Simulation summary

[DFT-r2SCAN] Bi2MgRh (No. 164), (0001) face: E_surf = 0.77 J m⁻²
[DFT-r2SCAN] Ga3Hf10Sb3 (No. 42), (011) face: E_surf = 1.71 J m⁻²